Calculated properties

r²SCAN+rVV10 gives the reaction Si-O + HBr → Si-Br + H-O of one molecule with one Si-O bond in amorphous SiOₓ with x = 1.75 (modelled as Si40O70) (at one 1.63 Å bond picked for a low transition state, with the attacked Si bonded to 3 O and 1 Si, and the leaving O to 2 Si at an angle of 129° to the bond, in the product) (remark: the glass is a bond-switching model) a r(Si_attacked–O_leaving) of 2.47 Å, a distance between the attacked Si and the Br of the molecule of 2.25 Å, a distance between the attacking molecule's bromine and the transferring hydrogen of 3.23 Å and a distance between the leaving O and the transferred H of 0.98 Å. PBEsol gives the band of the Si-O stretch of OH bonded to Si (mixed with the motion of the slab's own bonds; 2 modes per cell) at the reacting site before the step O-H* + HfCl4 → O-HfCl3* + HCl on α-cristobalite SiO2(101) with 2.4 trimethylsilyl-capped oxygen atoms and 2.4 OH groups per nm² (1.6 nm² cell) (remark: one of several forms of this termination) an average interatomic distance in the bonds that stretch of 1.631 Å. rev-vdW-DF2//r²SCAN+rVV10 gives a neutral Si atom on Sb's site in clean GaSb(110) (1.58 nm² cell) (remark: r2SCAN+rVV10 missed its lab check) a ΔE_seg from layer 6 to the surface layer, negative when the atom prefers the surface layer of 0.72 eV, a subsurface segregation energy from layer 6 to layer 2, negative if favored of 0.07 eV, a segregation energy, 6th atomic layer → 3rd atomic layer (negative = favourable) of 0.08 eV and a segregation energy from the sixth to the fourth atomic layer, negative if favourable of 0.00 eV. binary-encounter-Bethe (BEB) theory on G0W0 levels//ωB97X-D3(BJ) predicts that gaseous YCl2(NHMe) (name: dichloro(methylamido)yttrium) (remark: not checked against measurements) has a total cross section for ionization by electron impact at 10 eV of 0.0936 Å², a total cross section for ionization by electron impact at 12 eV of 0.667 Å², a total cross section for ionization by electron impact at 15 eV of 3.24 Å², a total cross section for ionization by electron impact at 20 eV of 7.35 Å², a total cross section for ionization by electron impact at 30 eV of 12.6 Å² and a total cross section for ionization by electron impact at 50 eV of 16.6 Å². HSE06 predicts that Ga substituting for Hf near the a-HfO2/a-InGaZnO4 interface (1.7 Å into the amorphous HfO2 from interface 2, at a site bonded to 6 O) (remark: one site in one model; this method missed its lab check) has an isotropic HFCC (17O) of the atom with the largest spin population, charge state 0 of -76.3 MHz. PBE0-D3(BJ)/SMD//B3LYP-D4 gives the aqueous-phase hydrolysis of the Si-O linkage by H3O⁺ in the Si(CH3)F2-OSiH3 cluster representing a low-κ organosilicate dielectric (3 further explicit waters, etchant at 1 mol/L, associative path) (remark: this method missed its lab check; probably too high, as the hydronium must stay beside the bond) a Gibbs free energy of activation ΔG‡ at 25 °C for the greatest climb from the reactants or any previously reached minimum of 96.3 kJ mol⁻¹ and a log10 of the reaction rate per bond in 1/s from the Eyring equation at 25 °C with 1 M etchant of -4.1. rev-vdW-DF2 gives an ordered monolayer of the thiol C6H5F9S (R-SH → RS* + ½ H2, R = 1H,1H,2H,2H-perfluorohexyl) on bare Cu(100) surface (2.63 molecules per nm², 1 per cell) (remark: without the metal adatoms that real thiolates bind) a count of tail torsion angles in the gauche state of 0 per cell, an average number of bonds to the surface of 4 per molecule and an avg. bond length, adsorbate S to substrate Cu of 2.32 Å. HSE06 on r²SCAN geometries predicts that an O atom (bonded to 2 In and 2 Zn; 3.94 Å from the defect) at interstitial H (charge -1; as H on metal; nearest metals Zn at 1.7 Å, In at 2.0 Å, Zn at 2.7 Å, In at 2.8 Å and Zn at 2.9 Å) in amorphous InZnO_x (In/Zn = 1/2) (remark: such values missed their lab check; a learned potential made the glass; usually not the lowest form at this charge; includes a lasting rearrangement of the glass) has a ¹⁷O quadrupolar coupling constant C_Q of -2.42 MHz. r2SCAN predicts that an O atom (bonded to 1 In, 1 Ga and 1 Zn; 3.37 Å from the defect) at interstitial H (charge -1; as a hydroxyl; nearest metals Ga at 2.2 Å, Zn at 2.4 Å, Zn at 2.5 Å, Ga at 2.5 Å and Zn at 2.6 Å) in amorphous 1:2:1 indium-gallium-zinc oxide (remark: not checked against measurements; a learned potential made the glass; metals trap two of the electrons, and in HSE06 such forms are almost never as stable as charge +1; includes a lasting rearrangement of the glass; without the cell's charged background, about 0.2 eV higher per unit of positive charge; with the core hole its sign may differ) has an initial-state ΔBE(O 1s) vs. the O mean in the defect-free film of -0.71 eV and an initial-state oxygen 1s core-electron binding energy minus that of the same atom without the defect of -0.02 eV. r²SCAN+rVV10//rev-vdW-DF2 predicts that the reaction Hf(cyclo[CCHCHCHCH])CpCl2* → HfCpCl2* + cyclo[CCHCHCHCH]* on Hf/N-terminated HfN(100) (remark: the same calculation in rev-vdW-DF2 missed its lab check; the saddle is mainly another motion than the bond's breaking) has an activation barrier relative to the adsorbed reactant of 1.30 eV. HSE06 on r²SCAN geometries predicts that a hydroxyl's H at interstitial H (charge +1) in amorphous 1:4:1 indium-gallium-zinc oxide (remark: such values missed their lab check, which had only other elements; a learned potential made the glass; some sites include a lasting rearrangement of the glass) has a ²H C_Q magnitude (mean of the 6 sites on O bonded to 1 In and 1 Ga) of 0.252 MHz, a ²H C_Q magnitude (mean of the 3 sites on O bonded to 1 In and 2 Ga) of 0.189 MHz and a size of the quadrupole coupling C_Q of ²H (mean over the 4 sites where its O is bonded to 1 In, 1 Ga and 1 Zn) of 0.245 MHz. ωB97M-V//r²SCAN+rVV10 gives InMe3 adsorbed on fluorinated hexagonal La2O3(0001), with 15.0 F per nm² (coverage 0.83 per nm², intact) (remark: not checked against measurements; one of several forms of this termination; the surface is metastable, as it has a lower form) an Ead (negative values indicate attraction to the surface) of -1.10 eV. DD-r²SCAN predicts that Fe on Ge's site in rutile GeO2 (P42/mnm) (in its lowest form at each charge) (remark: the supercell may bias an open shell's anisotropy; not checked against measurements) has a dE_f/dε for biaxial strain in the (001) plane, tension positive, q = 0 of 51 meV/% and a strain derivative of the defect formation energy under uniaxial tension along [100], charge state 0 of 13 meV/%. RPBE//rev-vdW-DF2 predicts that dissociation of adsorbed HF into adsorbed F and H on Si-terminated Mo3Si(110) precovered with 8.9 F per nm² (1.35 nm² cell) (remark: the surface itself rearranges; any barrier to entering the layer is left out) has an apparent activation energy relative to the gas-phase reactant of 0.58 eV. PBEsol on rescaled r²SCAN geometries gives B migration by the interstitial mechanism in Hf (P63/mmc) (remark: the same calculation in r2SCAN missed its lab check on diffusivities) a diffusion barrier in the (001) plane without zero-point correction of 1.91 eV and a diffusion barrier in the (001) plane with r2SCAN zero-point correction of 1.87 eV. LAK on r²SCAN geometries gives a Ga atom (bonded to 4 O at 1.81 to 1.88 Å) (the lower in coupling of 2 such) in amorphous Ga-Zn oxide (Ga:Zn = 1:1) (defect-free, quenched sample 7) (remark: such values missed their lab check; a learned potential made the glass; the sign means little, as η is near 1) a ⁷¹Ga quadrupolar coupling constant C_Q of -9.7 MHz. r²SCAN+rVV10 gives (Ca, Zr) co-doped layered hexagonal AlN with 16.7% Ca and 16.7% Zr on the cation sites, layers held flat (clamped to the wurtzite phase's (0001) plane at +3% biaxial strain, one quasi-random Al32Ca8Zr8N48 cell) an average AIM (Bader) charge of Al of 2.50 e, an average AIM (Bader) charge of Ca of 1.39 e, an average AIM (Bader) charge of Zr of 2.29 e and an average AIM (Bader) charge of N of -2.28 e. HSE06-D3(BJ)//r²SCAN+rVV10 gives the ligand transfer F* + Hacac → acac* + HF, which hands acac to a top Ca atom (originally bonded to 7 F) on (111)-oriented CaF2 surface (1.52 nm² cell) (remark: not checked against measurements) a pre-reaction adsorption energy, negative for a bound state of -0.90 eV, a ΔEr from isolated reactants to desorbed products of 0.43 eV, a reaction energy to the adsorbed products, referenced to the separated reactants, excluding desorption of -0.25 eV and a desorption energy of the volatile product of 0.68 eV. r2SCAN gives CeO2 (Fm-3m) (fluorite-type structure, in shear on (001) along [100], other stresses relaxed) (remark: past the first instability in r2SCAN) a length of the most stretched Ce–O bond at 28% shear strain of 2.629 Å, a length of the most stretched Ce–O bond at 31.5% shear strain of 2.674 Å, a length of the most stretched Ce–O bond at 35% shear strain of 2.721 Å, a length of the most stretched Ce–O bond at 38.5% shear strain of 2.769 Å, a length of the most stretched Ce–O bond at 42% shear strain of 2.819 Å and a length of the most stretched Ce–O bond at 45.5% shear strain of 2.870 Å. HSE06 on r²SCAN geometries predicts that GaAlAs2 (space group P-4m2) in which S replaces 3.12% of the As atoms (6.8×10²⁰ cm⁻³) (ordered alloy, periodic array of neutral dopants, at the undoped r2SCAN lattice, no spin-orbit coupling) (remark: not checked against measurements) has a penetration of the Fermi level into the rigid conduction band of the undoped host filled with as many electrons of 0.400 eV and a density of states at the Fermi energy for a rigid-band model of the pristine host with equal electron density of 4.9e+21 per eV per cm³. DD-PBE0 on HSE06 geometries predicts that S on O's site in beta-Ga2O3 (C2/m) (charge +1, spin 1/2, on the O site with 3 Ga at a mean 1.91 Å, about C1 symmetry, nucleus: Ga with 5 O at 1.92 to 2.12 Å and 1 S at 2.32 Å, 2.32 Å from the atom with the most spin) (remark: this charge is never the stable one; the isotropic part lacks core polarization) has a Fermi contact term for ⁶⁹Ga of -36.9 MHz and an anisotropic part (A∥ − a_iso)/2 of the ⁶⁹Ga hyperfine interaction of -0.50 MHz. r²SCAN+rVV10 predicts that wurtzite GaN with Ca on 25% of the cation sites and Ge on 25% of the cation sites (stress-free, one quasi-random Ga24Ca12Ge12N48 cell, uniform polarization reversal through the layered hexagonal structure) (remark: not checked against measurements) has a polarization reversal barrier of 340.4 meV per formula unit, an E_reversed − E_initial (dopants fixed in place) of 8.3 meV per formula unit and a c-axis spontaneous polarization, half the polarization change on switching of 118.5 μC/cm². r²SCAN+rVV10 gives a regular Si-O bond near the interface of SiO2 on the polar faces of 4H-SiC (model 3) (0.2 Å into the amorphous SiO2 from interface 1, the Si face, (0001), of 4H-SiC against SiO2, total charge 0, reaction: Si-O + H2O → Si-OH + H-O) (remark: one path at one site in one model; a route with other bond changes is lower; HSE06 and r2SCAN have different tops; r2SCAN's zero-point terms may not suit the hybrids; not checked against measurements) an energy of the transition state with respect to the neutral site plus free H2O of 1.37 eV. r²SCAN+rVV10//rev-vdW-DF2 predicts that SiHBr3(ads) → SiHBr2(ads) + Br(ads) on Si-terminated Mo5Si3(110) (remark: not checked against measurements) has a reaction energy relative to isolated adsorbed species, without coadsorbate interactions of -2.30 eV.